Computed values

| Compound | Space group | System | Functional | Remark | Result | experimental value |
|---|---|---|---|---|---|---|
| rutile TiO2 | P42/mnm | -1% biaxial strain in the (001) plane | GGA-PBEsol | without LO-TO splitting | maximum zone-center phonon frequency (no LO-TO splitting) 815 cm^-1 | unstrained TiO2 (rutile, P42/mnm): highest zone-centre phonon = 826 cm⁻¹ (B2g, highest Raman-active mode) |
| La₂ScTiO₆ | Fm-3m, no. 225 | - | GGA-PBEsol | - | atomic volume 12.5 A^3/atom | - |
| CdInS₂Cl | P2/m, no. 10 | - | GGA-PBE | - | harmonic mean of the directional hole effective masses 1.033 m0 | - |
| TaMoS4 | P-6m2 | - | LDA+SOC | - | electronic density of states near the Fermi level (within about 0.2 eV) 0.378 states/eV per atom | - |
| ZrSn₃S₈ | - | atomically thin sheet, both in-plane lattice constants changed by -1.2% | DFT-LDA | - | ionization potential (IP) 6.72 eV | - |
| ordered Sc₀.₄In₀.₂Al₀.₄N | Immm, no. 71 | under uniaxial strain of -1.5% in the [100] direction | GGA-PBEsol | - | calculated min. direct gap 1.382 eV | - |
| Li₃HgB₄C₄ | P2/m, no. 10 | - | GGA-PBE | - | atomic volume 9.6 A^3/atom | - |
| cubic perovskite CsSnBr₃ | - | - | vdW-DF-cx | - | polycrystalline shear modulus in the Voigt-Reuss-Hill approximation 9.98 GPa; Young's modulus E in the Hill approximation 26.00 GPa; second-order elastic constant C11 53.56 GPa; second-order elastic constant C12 6.27 GPa; second-order elastic constant C44 5.10 GPa | - |
| alpha-MgCl₂ | R-3m, no. 166 | - | PET-OMat-S+D3(BJ) (machine-learned potential) | - | bulk modulus B_0 26 GPa | - |
| Mg₂Zn₄S₃Te₃ | P3m1, no. 156 | - | DFT-LDA | - | electron effective mass m* 0.19 m0 | - |
| KSrHfBiO₆ | F-43m, no. 216 | under biaxial strain of +1.5% in the (111) plane, other dimensions fixed | PET-OMat-S+D3(BJ) (machine-learned potential) | - | E_strained − E_unstrained 6.439 meV/atom; average in-plane normal stress (+ tensile, − compressive) 4.588 GPa | - |
| Ni₄N | R-3m, no. 166 | - | GGA-PBE | - | calculated VBM–CBM gap 0.00 eV | - |
| MnCoNi₆ | P4/mmm, no. 123 | - | PET-OMat-S (machine-learned potential) | - | second-order elastic constant C44 129.7 GPa; Poisson's ratio ν_H in the Hill approximation 0.285; polycrystalline longitudinal elastic wave velocity v_l 5.884 km/s; polycrystalline transverse sound velocity 3.229 km/s; Θ_D (elastic) 480.8 K | - |
| Sc₂GaN₃ | P4/mmm, no. 123 | lattice fixed to that of Sc₂AlN₃ | r²SCAN | - | second-order elastic constant C33 449.5 GPa; second-order elastic constant C44 177.4 GPa; Poisson's ratio ν_H in the Hill approximation 0.219; polycrystalline longitudinal elastic wave velocity v_l 9.372 km/s; polycrystalline transverse sound velocity 5.623 km/s; Θ_D (elastic) 846.2 K | - |
| BiNiO₃ | R3c, no. 161 | under biaxial strain of +0.8% in the (0001) plane | GGA-PBEsol | - | atomic volume 11.2 A^3/atom | - |
| HfVS₄ | - | atomically thin sheet, uniaxial strain ε_yy = +0.8%, y in-plane and ⊥ shortest lattice vector | GGA-PBE | - | cell length a 3.450 angstrom; b-axis length 6.049 angstrom; mean nearest-neighbor separation 2.432 angstrom; distance between the outermost atomic planes 2.943 angstrom; min. Hf–1NN distance 2.519 angstrom; longest Hf–X distance (X = first-shell neighbor) 2.537 angstrom | - |